ordered Ge1.5Si1.5N4 [P31c] was studied in PBE, where its single-crystal elastic constant C13 equals 106.0 GPa, its single-crystal elastic constant C33 equals 374.4 GPa and its single-crystal elastic constant C44 equals 106.8 GPa. HfSiC2 [P3m1] was studied in PBE, where its single-crystal elastic constant C13 equals 101.8 GPa, its single-crystal elastic constant C33 equals 364.0 GPa, its single-crystal elastic constant C44 equals 14.63 GPa and its Hill-averaged Poisson ratio equals 0.367. ordered Mg0.5Cd0.25Zn0.25O [P3m1] was studied in PBE, where its single-crystal elastic constant C13 equals 81.75 GPa, its single-crystal elastic constant C33 equals 180.4 GPa, its single-crystal elastic constant C44 equals 31.76 GPa, its Hill-averaged Poisson ratio equals 0.351, its longitudinal sound speed in the polycrystalline material equals 5.923 km s⁻¹ and its transverse acoustic velocity vT in polycrystalline form equals 2.836 km s⁻¹. ordered LiTa0.5Nb0.5O3 [R-3] was studied in PBEsol, where its single-crystal elastic constant C13 equals 102.1 GPa, its single-crystal elastic constant C33 equals 283.2 GPa, its single-crystal elastic constant C44 equals 110.7 GPa, its Hill-averaged Poisson ratio equals 0.224, its longitudinal sound speed in the polycrystalline material equals 6.801 km s⁻¹ and its transverse acoustic velocity vT in polycrystalline form equals 4.055 km s⁻¹. Within PBEsol, ordered Ga0.8Al0.2P0.2As0.8 [I-4m2] is found to have a single-crystal elastic constant C13 of 52.51 GPa, a single-crystal elastic constant C33 of 113.7 GPa, a single-crystal elastic constant C44 of 55.68 GPa, a Hill-averaged Poisson ratio of 0.249, an empirically estimated Vickers hardness of 6.656 GPa and a longitudinal sound speed in the polycrystalline material of 5.259 km s⁻¹. Within PBE, ScAlSb2 (scandium aluminum antimonide) [R3m] is found to have a single-crystal elastic constant C13 of 31.99 GPa, a single-crystal elastic constant C33 of 83.03 GPa, a single-crystal elastic constant C44 of 3.26 GPa and a Hill-averaged Poisson ratio of 0.401. Within PBEsol, ScZnAlO4 (scandium zinc aluminum oxide) [R3m] is found to have a single-crystal elastic constant C13 of 91.04 GPa, a single-crystal elastic constant C33 of 274.6 GPa and a single-crystal elastic constant C44 of 52.20 GPa. Within PBE, Ti2NCl [P-6m2] is found to have a single-crystal elastic constant C13 of 50.54 GPa, a single-crystal elastic constant C33 of 278.2 GPa, a single-crystal elastic constant C44 of 96.62 GPa, a Hill-averaged Poisson ratio of 0.192, a longitudinal sound speed in the polycrystalline material of 7.632 km s⁻¹ and a transverse acoustic velocity vT in polycrystalline form of 4.715 km s⁻¹. SiV2MoO10 [P-4] was studied in PBE+D3(BJ), where its single-crystal elastic constant C13 equals 17.18 GPa, its single-crystal elastic constant C33 equals 34.78 GPa and its single-crystal elastic constant C44 equals 24.88 GPa. Within PBEsol, intermetallic CoPtCu [P3m1] is found to have a single-crystal elastic constant C13 of 131.1 GPa, a single-crystal elastic constant C33 of 354.5 GPa, a single-crystal elastic constant C44 of 75.06 GPa, a highest spin moment of any atom of 1.730 Bohr magnetons and a Hill-averaged Poisson ratio of 0.309. MgCdZn2O4 [R3m] was studied in PBE+D3, where its single-crystal elastic constant C13 equals 78.04 GPa, its single-crystal elastic constant C33 equals 205.3 GPa, its single-crystal elastic constant C44 equals 17.95 GPa and its Hill-averaged Poisson ratio equals 0.393. intermetallic AuGaAl [P4mm] was studied in PBEsol, where its single-crystal elastic constant C13 equals 79.24 GPa, its single-crystal elastic constant C33 equals 193.7 GPa, its single-crystal elastic constant C44 equals 24.54 GPa, its Hill-averaged Poisson ratio equals 0.368, its longitudinal sound speed in the polycrystalline material equals 3.812 km s⁻¹ and its transverse acoustic velocity vT in polycrystalline form equals 1.743 km s⁻¹. Within PBE, Al4P2AsSb [R3m] is found to have a single-crystal elastic constant C13 of 34.18 GPa, a single-crystal elastic constant C33 of 138.7 GPa, a single-crystal elastic constant C44 of 33.79 GPa, a Hill-averaged Poisson ratio of 0.258, an empirically estimated Vickers hardness of 5.895 GPa and a longitudinal sound speed in the polycrystalline material of 6.099 km s⁻¹. Within PBE, GaVC2 (gallium vanadium carbide) [P63mc] is found to have a single-crystal elastic constant C13 of 91.99 GPa, a single-crystal elastic constant C33 of 283.2 GPa, a single-crystal elastic constant C44 of 39.06 GPa, a Hill-averaged Poisson ratio of 0.340, a longitudinal sound speed in the polycrystalline material of 7.029 km s⁻¹ and a transverse acoustic velocity vT in polycrystalline form of 3.463 km s⁻¹. InGaS3 (indium gallium sulfide) [R32] was studied in PBEsol, where its single-crystal elastic constant C13 equals 54.07 GPa, its single-crystal elastic constant C33 equals 131.4 GPa, its single-crystal elastic constant C44 equals 20.63 GPa, its Hill-averaged Poisson ratio equals 0.356, its longitudinal sound speed in the polycrystalline material equals 5.134 km s⁻¹ and its transverse acoustic velocity vT in polycrystalline form equals 2.428 km s⁻¹. Within PBE, VTaC2 (vanadium tantalum carbide) [P4/mmm] is found to have a single-crystal elastic constant C13 of 115.4 GPa, a single-crystal elastic constant C33 of 693.0 GPa and a single-crystal elastic constant C44 of 178.2 GPa. Sc3In2N5 [R-3m] was studied in PBEsol, where its single-crystal elastic constant C13 equals 102.4 GPa, its single-crystal elastic constant C33 equals 373.8 GPa and its single-crystal elastic constant C44 equals 95.16 GPa. B2NP [R3m] was studied in PBE, where its single-crystal elastic constant C13 equals 71.26 GPa, its single-crystal elastic constant C33 equals 597.4 GPa, its single-crystal elastic constant C44 equals 179.7 GPa, its Hill-averaged Poisson ratio equals 0.167, its empirically estimated Vickers hardness equals 27.56 GPa and its longitudinal sound speed in the polycrystalline material equals 12.10 km s⁻¹. intermetallic AuCuSn2 [P-3m1] was studied in PBEsol, where its single-crystal elastic constant C13 equals 64.09 GPa, its single-crystal elastic constant C33 equals 174.0 GPa and its single-crystal elastic constant C44 equals 43.82 GPa. Within PBE, Li2IrReO6 (lithium iridium rhenium oxide) [R-3] is found to have a single-crystal elastic constant C13 of 122.8 GPa, a single-crystal elastic constant C33 of 237.4 GPa and a single-crystal elastic constant C44 of 119.8 GPa. Within PBEsol, TiSiC2 [P63mc] is found to have a single-crystal elastic constant C13 of 130.2 GPa, a single-crystal elastic constant C33 of 243.4 GPa and a single-crystal elastic constant C44 of 54.56 GPa. HgZnS2 [P3m1] was studied in PBEsol, where its single-crystal elastic constant C13 equals 47.91 GPa, its single-crystal elastic constant C33 equals 128.0 GPa and its single-crystal elastic constant C44 equals 19.83 GPa. Within revPBE+D3(BJ), ordered InSe0.5S0.5 [P-3m1] is found to have a single-crystal elastic constant C13 of 16.44 GPa, a single-crystal elastic constant C33 of 50.57 GPa and a single-crystal elastic constant C44 of 12.39 GPa. Within PBE, La2NiS4 (lanthanum nickel sulfide) [I4/mmm] is found to have a single-crystal elastic constant C13 of 38.32 GPa, a single-crystal elastic constant C33 of 106.8 GPa, a single-crystal elastic constant C44 of 18.89 GPa and a highest spin moment of any atom of 0.703 Bohr magnetons.